crystal & space group & case & theory & electronic DOS in a window of about ±0.2 eV centered on the Fermi energy [states/eV per atom] \\
\hline
Pd4Au3Al & I4/mmm & on the lattice of Pd4Zn3Al & r²SCAN+SOC & 0.231 \\